Computed values

## aqueous cleavage of the Si-O bond of Si(OH)3-OAl(OH)3⁻ (a cluster model of a silicate of Al) by HF2⁻, 3 additional explicit H₂O, etchant at 1 mol L⁻¹, associative reaction path
ωB97M-V/SMD//B3LYP-D4 results
remark: this method missed its lab check; continuum solvation is poor at so high a charge; the metal has fewer neighbors than in many solids, so may react far more easily than its film; the metal may hold too few waters; forms with a further bridge, which can be much lower, were left out
largest free energy barrier at 25 °C measured from the reactants or any preceding minimum: 59.4 kJ mol⁻¹
log10 of the per-bond transition state theory rate in s⁻¹ at 25 °C in 1 M etchant: 2.4

## wurtzite Al0.67Sc0.33N with Ga on 8.33% of the cation sites, (0001) film at +2% biaxial strain, one quasi-random Al28Sc16Ga4N48 cell
PBEsol results
remark: not checked against measurements
ε_⊥^S (static, E ⊥ c): 10.47
κ_33 (static, fixed strain): 16.56

## step MoCl₄* + Si* → MoCl₃* + SiCl* on the Si-terminated (112) facet of the tetragonal phase of MoSi₂
harmonic transition-state theory on optB88-vdW//rev-vdW-DF2 results
remark: the same calculation in rev-vdW-DF2 missed its lab check on barriers; the surface itself rearranges
log10 of the forward rate constant in s⁻¹ at 200 °C, per site at unit coverages: 5.7
log10 of the forward rate constant in s⁻¹ at 300 °C, per site at unit coverages: 6.8
log10 of the forward rate constant in s⁻¹ at 400 °C, per site at unit coverages: 7.6
log10 of the backward rate constant in site⁻¹ s⁻¹ at 300 °C and unit coverages: -4.9

## La-substituted Al₀.₇₅Sc₀.₂₅N in the rocksalt structure (La cation-site fraction 4.17%), zero stress, one Al₃₄Sc₁₂La₂N₄₈ special quasirandom structure (SQS)
r²SCAN results
remark: not checked against measurements
cell length a: 4.256 Å

## corundum (aluminum(III) oxide), complex formed by interstitial H and an O self-interstitial, charge -1, C1 symmetry, atom: the defect's O, with 4 Al and 3 O as neighbours
r²SCAN results
largest principal self-force constant with all other atoms frozen: 39.1 eV/Å²
self-force constant along the middle principal axis with the rest of the lattice frozen: 21.6 eV/Å²
on-site force constant along the softest direction (all other atoms fixed): 17.9 eV/Å²

## wurtzite AlN (P63mc), B on Al's site next to a vacancy of Al, charge -2, spin 1/2, about C1 symmetry, nucleus: Al with 4 N at 1.87 to 1.95 Å, 1.95 Å from the atom with the most spin
HSE06 results
²⁷Al C_Q: 6.12 MHz
quadrupolar asymmetry parameter η_Q: 0.89
∫(ρ↑ − ρ↓) dV over the atom's Voronoi cell: 0.002 electrons
N_s↑ − N_s↓ in the atom's PAW sphere: -0.003 electrons
p-orbital spin population in the atom's PAW sphere: -0.005 electrons
integrated d spin density inside the atomic PAW sphere: 0.004 electrons

## Si(110) with H termination away from the reaction site, reaction GeH4(g) → GeH3* + H* (dissociative adsorption; GeH3 goes to the Si atom and H to the Ge atom) at two bonded surface atoms (bare Si and bare Ge), 1.25 nm² surface cell
HSE06-D3(BJ)//r2SCAN+rVV10 with a ωB97M-V cluster correction results
remark: not checked against measurements
precursor-state adsorption energy before reaction (negative = bound): -0.40 eV

## interstitial Ru in amorphous Ru₇₂B₂₈, relaxed from the largest voids, site-averaged
r²SCAN results
remark: this method missed its lab check; a learned potential made the glass; other atoms move most in some hops; a lower path may be missing; single hops understate the barrier to diffusion
energy barrier of the most facile single hop: 1.79 eV

## pair of neutral Ne and Cr atoms in vacuum, unrestricted formalism, lowest electronic state obtained
scalar-relativistic r2SCAN results
expectation value of S² at a separation of 2.6 Å: 12
expectation value of S² at a separation of 2.8 Å: 12

## a-MoO₃ surface (4.1 OH nm⁻²) representing the native oxide of molybdenum, reaction O-H* + MoO2Cl2 → O-MoO2Cl* + HCl at a full inhibitor layer of aniline (bound by aniline + OH* → C6H6N* + H2O; 2.7 per nm²), 1.46 nm² supercell, gas pressure 10 Pa
transition-state theory on rev-vdW-DF2//r2SCAN+rVV10 results
remark: not checked against measurements; from a constrained structure, not a true saddle; one patch of a glass that a learned potential made; with estimated vibrations
Arrhenius activation energy E_a with the adsorbed state as initial state, T = 400 °C: 0.82 eV
log10 of the rate constant from the adsorbed state in s⁻¹ at 400 °C: 7.1
log10 of the reverse rate constant in s⁻¹ at 400 °C: 8.3
log10 of the reaction probability at 400 °C: -6.7

## gas-phase dissociative electron attachment e⁻ + Si(OMe)3(OEt) → Si(OMe)2(OEt)⁻ + OCH3
PBE0-D3(BJ)//ωB97X-D3(BJ) results
remark: not checked against measurements
thermochemical threshold at 0 K: 3.71 eV

## orthorhombic titanium disilicide (Fddd), Li-on-Ti substitution, Δμ_i ≤ 0 and vacancy E_f ≥ 0 as the only bounds on the rich limits, no limits from other compounds
r²SCAN results
remark: not checked against measurements
defect formation energy of dissolved Li, Ti-rich chemical potentials, bulk Li reference: 2.83 eV
defect formation energy of dissolved Li, Si-rich chemical potentials, bulk Li reference: 1.24 eV

## amorphous InGaZnO4 of low density (5.53 g/cm³), Ga atom (with a share of the trapped electrons; neighbours O at 1.86, 1.87 and 1.89 Å; nearest metal Zn at 2.50 Å; 1.62 Å from the defect) at an O vacancy (charge 0; the missing O was bonded to 2 In, 1 Ga and 1 Zn; nearest metals Zn at 1.5 Å, Ga at 1.6 Å, In at 2.3 Å, In at 2.6 Å and Zn at 3.8 Å)
LAK on r2SCAN geometries results
remark: such values missed their lab check; a learned potential made the glass; the sign means little, as η is near 1
nuclear quadrupole coupling constant C_Q of ⁷¹Ga: -4.1 MHz
η_Q: 0.75

## cyclo[C(CH₃)CH₂CH₂CHCHCH](ads) on Mo(110)
optB88-vdW//rev-vdW-DF2 results
remark: the same calculation in rev-vdW-DF2 missed its lab check
energy of adsorption (negative = exothermic): -2.42 eV
E_f (vs. CH₄(g), H₂(g)): 4.52 eV

## orthorhombic disilicon dinitride oxide (Cmc2₁), N vacancy, charge -2, spin 1/2, about C1 symmetry, nucleus: O with 2 Si at 1.61 to 1.68 Å, 3.44 Å from the atom with the most spin
r2SCAN on HSE06 geometries results
remark: in a test radical the isotropic part was over 25% off the all-electron value
isotropic hyperfine interaction with the oxygen-17 nucleus: -9.62 MHz
¹⁷O dipolar hyperfine coupling T (A∥ = a_iso + 2T): -3.02 MHz

## hexagonal lanthanum sesquioxide, Er-on-La substitution, chemical potentials referenced to the elemental phases
r2SCAN with HSE06 band edges results
remark: the guest's 4f shell is frozen; not checked against measurements
formation energy (E_F = E_g/2): 0.03 eV
defect charge state q (E_F at midgap): 0.00 e